indium gallium zinc oxide (space group #10), nearest-neighbor Si_Ga–V_In pair, cation-ordered structure, In site coordinated by 6 O, average distance 2.19 Å, total magnetic moment 1 μB for q = -1 and 0 μB for q = -2 by DD-r2SCAN (remark: such barriers missed their lab check, and real ones can be far lower) -> classical capture barrier from the configuration-coordinate curves (electron capture at charge -1) 0.13 eV, Marcus capture barrier (electron capture at charge -1) 0.16 eV, Marcus capture barrier (hole capture at charge -2) 0.09 eV
amorphous HfO2 surface with F at an areal density of 6.7 atoms/nm², Cl atom (bonded to B, and to Hf of the surface; Cl-B 1.87 Å, Cl-surface Hf 3.00 Å) of intact adsorbed BCl3, surface coverage 0.84 nm⁻² by r2SCAN ΔSCF on r2SCAN+rVV10 geometries (remark: not checked against measurements; one small patch, and a learned potential made the glass; the surface is metastable, as it has a lower form) -> core-level Cl 2p3/2 binding-energy shift (relative to Cl bonded to B in gaseous BCl3) -2.07 eV, initial-state part of the Cl 2p3/2 shift (relative to Cl bonded to B in gaseous BCl3) -0.53 eV, final-state (screening) part of the Cl 2p3/2 shift (relative to Cl bonded to B in gaseous BCl3) -1.54 eV
amorphous phase of In-Ga-Zn-O with 2:3:1 cation stoichiometry, O atom (bonded to 1 In, 2 Ga and 1 Zn; 3.43 Å from the defect) at an O vacancy (charge 0; the missing O was bonded to 2 In and 2 Ga; nearest metals Ga at 1.6 Å, In at 2.0 Å, In at 2.2 Å, Ga at 2.2 Å and Zn at 3.5 Å) by HSE06 on r2SCAN geometries (remark: such values missed their lab check; a learned potential made the glass) -> quadrupole coupling C_Q of ¹⁷O -2.95 MHz
wurtzite gallium(III) nitride, nearest-neighbor Fe_Ga–N_i pair, charge q = 0, electron spin 2, symmetry ≈ Cs by r2SCAN on HSE06 geometries -> net spin on all the Fe atoms 3.26 electrons, net spin on all the Ga atoms 0.09 electrons, net spin on all the N atoms 0.66 electrons
F at the Σ3 (112)[1-10] symmetric tilt grain boundary in fcc Ir, substituting for Ir, 1.38 solute atoms per nm² by PBEsol + Landauer transport (remark: the same calculation in r2SCAN missed its lab check on pure metals' clean boundaries; may not be converged) -> specific resistance added to the clean boundary's 0.063 fΩ m², specific resistance 0.626 fΩ m², mean electron reflection probability 55.7 %, Landauer conductance per area 0.8906 ×10¹⁵ S/m²
amorphous In-Zn oxide (In:Zn = 5:1), In atom (bonded to 5 O at 2.09 to 2.22 Å) (the higher in coupling of 2 such), defect-free, quenched sample 6 by HSE06 on r2SCAN geometries (remark: such values missed their lab check, which had only other elements; a learned potential made the glass) -> quadrupole coupling C_Q of ¹¹⁵In 253 MHz
amorphous gallium-zinc oxide (5:1 Ga:Zn), Ga atom (bonded to 4 O and 1 H; to 4 O without the defect; 1.76 Å from the defect) at interstitial H (charge -1; as H on metal; nearest metals Zn at 1.6 Å, Ga at 1.8 Å, Ga at 2.7 Å, Ga at 2.8 Å and Ga at 2.8 Å) by r2SCAN (remark: not checked against measurements; a learned potential made the glass; usually not the lowest form at this charge; without the cell's charged background, about 0.2 eV higher per unit of positive charge; with the core hole its sign may differ) -> initial-state Ga 1s binding-energy shift (relative to its element's mean in the defect-free film) 0.24 eV, initial-state Ga 1s binding-energy shift (relative to the same atom without the defect) -0.15 eV
amorphous Ta2O5 surface bearing 4.7 OH per square nanometer, etch step *Ta + *OH + HBr(g) → *Ta-Br + H2O(g) (HBr turning OH into H2O), before the step the site Ta has bonds to O of 1.86, 1.90, 1.93, 1.97, 2.16 and 2.17 Å, 1.27 nm² slab cell by r2SCAN+rVV10 (remark: one patch of a glass that a learned potential made; the saddle covers only a later part of the step; the surface is metastable, as it has a lower form; so low a frequency is only rough) -> lower bound on the transition state's imaginary frequency 57 cm-1
Al2SbAs (space group #115), S_Sb, ordered alloy by DD-RSH-CAM + a hydrogenic model with r2SCAN's band mass (remark: spin-orbit coupling matters here, and is left out; this method missed its lab check) -> transition level above valence band (+1/0) 1.40 eV, transition level below conduction band (+1/0) 0.02 eV
chlorine substituting for oxygen in amorphous gallium zinc oxide with Ga:Zn = 1:2, mean over sites, E_F = E_CBM, vs. ½Cl2 and ½O2 by HSE06 (relaxed in HSE06) (remark: a learned potential made the glass; not checked against measurements; some of its traps are shallow in r2SCAN, and may ionise in a larger cell) -> formation energy (charge -1) 2.65 eV
Si0.5Ge0.5(100), with OH on each dimer's Si and H on its Ge, on alternate sides of the row, band of the antisymmetric N-C stretch of CH3 bonded to N (3 modes per cell) at the reacting site after the step O-H* + Hf(NMe2)4 → O-Hf(NMe2)3* + HNMe2, 1.2 nm² cell by PBEsol (remark: not checked against measurements; one random arrangement of the alloy; the product may have lower forms; rough, from few k-points) -> infrared intensity (per cell, summed over both in-plane directions) 87 km/mol
glassy LaAlO3, one Ar atom, at one cell's bottleneck, in a ring of 1 Al, 3 La and 4 O atoms, centred 1.14 Å from the nearest atom of the undisturbed glass, closest contact Ar to O 2.52 Å by r2SCAN+rVV10 (remark: a learned potential made the glass; bonds of the glass change) -> length of the hop over the barrier 5.3 Å, largest net move of an atom of the glass in the hop over the barrier 1.1 Å, barrier of that single hop from its shallower side (at coarser settings) 0.67 eV, barrier of that single hop from its deeper side (at coarser settings) 1.66 eV
NH2/H-terminated Si(100)-(2×1) (one of each per dimer, all NH2 on the same side of the dimer row), band of the symmetric Si-N stretch of NH bonded to two Si (mixed with the rock of CH3 bonded to Si; Si-C stretch of CH3 bonded to Si; one mode per cell) at the reacting site after the step N-H* + SiMe3(NMe2) → N-SiMe3* + HNMe2, slab model with a cell area of 1.2 nm² by r2SCAN+rVV10 (remark: the product may have lower forms) -> mean length of the stretching bonds 1.731 Å, Cartesian force constant between the bond's two atoms (along the bond) 19.4 eV/Å², share of the named motion in the band 31 %
GaAs(110) slab with 8.9 HBr per nm² adsorbed on its originally bare surface, in-plane supercell area: 1.35 nm2 by r2SCAN+rVV10 (remark: a rebuilt layer, which a real surface needn't reach; from a provisional projection) -> mean H-As ICOHP (added H bonded to 1 As) -6.22 eV, mean H-As bond order ICOBI (added H bonded to 1 As) 0.94
ZrSi2 (space group Cmcm), antisite disorder, long-range order parameter 0.49, where 1 is ordered and 0 random, atoms at rest, averaged over directions by PBEsol + Kubo-Greenwood (remark: not checked against measurements; the lattice partly rebuilt itself on relaxing; a cell changed shape, which a film might not allow; not fully relaxed) -> residual resistivity 170 μΩ cm
amorphous phase of In-Ga-Zn-O with 4:1:1 cation stoichiometry, O atom (bonded to 3 In and 1 Ga; 3.34 Å from the defect) at interstitial H (charge -1; as a hydroxyl; nearest metals In at 2.6 Å, In at 2.7 Å, In at 2.7 Å, In at 3.0 Å and In at 3.1 Å) by LAK on r2SCAN geometries (remark: such values missed their lab check; a learned potential made the glass; it may ionize in a larger cell; metals trap two of the electrons, and in HSE06 such forms are almost never as stable as charge +1) -> quadrupole coupling C_Q of ¹⁷O 2.39 MHz